Simulation summary

| Formula | Case | Functional | Remark | Adsorption energy relative to that on the clean surface (positive = destabilized) [eV] |
|---|---|---|---|---|
| AlCl3 adsorbed on Al/Ni-terminated NiAl(110) precovered with 3.0 Me-amd per nm² | 1.64 nm² cell, Me-amd: N,N'-dimethylacetamidinate | rev-vdW-DF2 | this method missed its lab check on clean surfaces; the clean surface's cell may differ in width | 0.80 |